Calculated properties

At the r²SCAN+rVV10 level, demicheleite-(I) (bismuth sulfide iodide) shows an electron density-of-states effective mass of 1.2 mₑ, a 300 K effective density of conduction-band states N_C of 3.2e+19 per cm³, a gap to the next-higher conduction band of 0.00 eV, a hole effective mass of 1.2 mₑ, a valence band DOS mass of 4.2 mₑ and an effective density of states for holes at T = 300 K of 2.1e+20 per cm³.